First-principles data

| crystal | system | functional | remark | result |
|---|---|---|---|---|
| bare Ru(0001) | reaction C6H6N* + H2 → aniline + H* at a full inhibitor layer of aniline (bound by aniline → C6H6N* + ½ H2; 1.9 per nm²), 1.57 nm² cell, gas at 10 Pa | transition-state theory on r2SCAN+rVV10 | this method missed its lab check on layers' densities and losses; the loss may only thin the layer | lg(r_net / s⁻¹) per site, competing pathways excluded, T = 150 °C -14.9; lg(r_net / s⁻¹) per site, competing pathways excluded, T = 250 °C -10.3; lg(r_net / s⁻¹) per site, competing pathways excluded, T = 350 °C -7.3; lg(r_net / s⁻¹) per site, competing pathways excluded, T = 450 °C -5.1 |
| wurtzite aluminium nitride | aluminum-site cobalt, lowest-energy structure taken separately for each charge | DD-r2SCAN | not checked against measurements | (0/-) thermodynamic transition level above the valence band edge 2.55 eV; pressure coefficient of the energy separation from the VBM up to the (0/-1) level 15 meV/GPa; rate of change with pressure of EC − ET for the (0/-1) level 28 meV/GPa |
| splitting of surface-bound AlCl into adsorbed aluminum and chlorine atoms on Mo(110) | - | r2SCAN+rVV10//rev-vdW-DF2 | this method puts whole depositions too far uphill | ΔEr (each adsorbed species calculated separately) -0.35 eV |
| clean W(110) | ordered monolayer of the sulfonic acid C8H18O3S (R-SO3H → RSO3* + ½ H2, R = octyl), coverage 4.04 molecules nm⁻², 2 per surface cell | optB88-vdW on rev-vdW-DF2 geometries | this kind of calculation missed its lab check; such changes were mostly too negative; noisy by about 0.05 eV | work-function modification Δϕ due to the coating -3.24 eV |
| a-SiO2 (4.1 OH/nm²) | band of the antisymmetric deformation of CH3 bonded to C (2 modes per cell) at the reacting site after the step O-H* + Si(nPr)(OMe)3 → O-Si(nPr)(OMe)2* + MeOH, simulation cell of 1.5 nm² | r2SCAN+rVV10 | not checked against measurements; one small patch, and a learned potential made the glass; the product may have lower forms | IR intensity per cell from the dynamic dipole normal to the surface 4.1 km/mol |
| non-crystalline InGaZnO4 formed by cooling at 3 kelvin per picosecond | O atom (bonded to 3 In; 2.94 Å from the defect) at an O vacancy (charge 0; the missing O was bonded to 3 In and 1 Zn; nearest metals Zn at 1.7 Å, In at 1.8 Å, In at 2.6 Å, In at 3.1 Å and In at 3.3 Å) | r2SCAN | such values missed their lab check; a learned potential made the glass | ¹⁷O quadrupolar coupling constant C_Q 3.72 MHz; EFG tensor asymmetry 0.33 |
| orthorhombic Pca2_1 HfO2 with Gd and Ti on 6.25% and 3.12% of the cation sites and compensating V_O on 1.56% of the O sites | stress-free, single Hf29Gd2TiO63 special quasirandom structure, collective polarization reversal through the nonpolar tetragonal intermediate | r2SCAN+rVV10 | the tetragonal structure is distorted | mean anion–cation relative displacement 0.531 Å; average effective charge carried by an anion during switching -1.95 e |
| gaseous LuH | name: lutetium monohydride | ωB97M-V//ωB97X-D3(BJ) | not checked against measurements | vertical ionization potential 6.81 eV; adiabatic ionization energy (AIE) 6.80 eV |
| gaseous MoF2(NH2)⁺ | triplet, cation of: amidodifluoromolybdenum | ωB97X-D3(BJ) | - | centre-to-ligand Mo–F distance 1.800 Å; interatomic distance d(Mo-N) 1.850 Å; angle F-Mo-F 115 °; ∠F–Mo–N 122 ° |
| polar dissociation of an isolated HfHF3 molecule to HfF3⁺ and H⁻ by electron impact | - | CCSD(T)//ωB97X-D3(BJ) | not checked against measurements | minimum energy thermochemically required for the reaction at 0 K 10.71 eV |
| bare Rh(111) | surface Rh atom (bonded to H and 9 Rh, and to C of the adsorbate; level with the adsorbate-free surface's top heavy atom; one of 2 alike) beside reacted SiMe3(NHSiMe3) (split into C4H13NSi2 (on Rh) and 2 × CH3 (on Rh)), coverage 1.01 per nm² | r2SCAN+rVV10 | other products may be lower | Rh-H bond distance 1.82 Å; minimum bond distance r_min(Rh–Rh) 2.62 Å; max. Rh-Rh bond distance 2.76 Å; bond length between surface Rh and adsorbate C 2.29 Å |
| MeOH adsorbed on TiN(111), with a full layer of O in the places of the next N | associative (non-dissociative) adsorption at 1.08 nm⁻² | rev-vdW-DF2 | not checked against measurements; an idealized termination | adsorption energy, defined as E(adsorbate/surface) − E(surface) − E(free adsorbate) -0.38 eV |